## Cr2VWN4 (space group P3m1)
PET-OMat-S (machine-learned potential) results
G_H: 55.96 GPa
Young's modulus (Voigt–Reuss–Hill average): 155.8 GPa
single-crystal elastic constant C11: 345.8 GPa
single-crystal elastic constant C12: 244.6 GPa
single-crystal elastic constant C13: 183.3 GPa
single-crystal elastic constant C33: 286.7 GPa

## Sc2ZnGeO5 (space group P3m1)
r2SCAN+rVV10 results
lattice constant a: 3.197 Å
cell parameter along the c axis: 12.28 Å
ρ: 4.706 g cm⁻³
mean nearest-neighbour distance: 2.130 Å

## YGa3 (space group I4/mmm)
HISS results
electronic DOS in a window of about ±0.4 eV centered on the Fermi energy: 0.377 states/eV per atom

## Ga2Al2NAs3 (space group P-4m2)
GAM results
threshold energy for strong absorption (10 per micrometer): 1.753 eV
reflectance at 589 nm: 31.67 %
real part of the complex refractive index at 589 nm: 3.424
k (589 nm): 0.687
real part of the complex refractive index at 193 nm: 1.399
k (193 nm): 2.591

## Mo2Pt2Se7Te (space group P3m1)
GFN1-xTB (tight binding) results
electronic DOS in a window of about ±0.4 eV centered on the Fermi energy: 0.733 states/eV per atom

## RbAlPH (space group P6_3mc)
HLE17 results
CBM effective mass: 0.47 mₑ

## In3Al3N4As2 (space group P3m1)
DFT (LDA) results
calculated E_gap: 0.0 eV

## SnPt2Se6 (space group C2/m), -1% uniaxial strain along [010]
HSE06+D3(BJ) results
calculated E_g^dir: 1.614 eV

## anatase TiO2 (space group I41/amd)
SCAN results
calculated E_gap: 2.6 eV
experiment: band gap = 3.2 eV (anatase, bulk value)

## orthorhombic CdP2, at 3 GPa
DFT-PBEsol results
CBM effective mass: 0.48 mₑ

## Sr2Zn3Ga4Si (space group P-4m2), +0.8% biaxial strain in the (001) plane
PET-MAD-S 1.6 (machine-learned potential) results
strain energy E_s: 0.644 meV/atom
half-trace of the in-plane stress tensor (compression negative): 0.638 GPa

## Y5NiS4 (space group I4/m)
MACE-MPA-0 (machine-learned potential) results
remark: without LO-TO splitting
ω_max(Γ): 254 cm^-1

## Mg5Se4Te (space group R3m)
DFT-PBEsol results
enthalpy of formation: -1.1 eV per atom

## Ba3Ni2O5 (space group Immm)
DFT-PBEsol results
V/N: 15 Å3/atom

## HfZrTi2Nb4Ge4 (space group Amm2), at 16 GPa
SCAN results
electronic DOS in a window of about ±0.4 eV centered on the Fermi energy: 0.458 states/eV per atom

## Cs3PoF (space group Pm-3m)
DFT (LDA) results
single-crystal elastic constant C44: 11.22 GPa
Poisson's ratio (Voigt–Reuss–Hill average): 0.286
speed of sound (longitudinal, polycrystalline): 2.754 km/s
polycrystalline shear wave velocity: 1.508 km/s
Debye temperature from elastic wave velocities: 151.9 K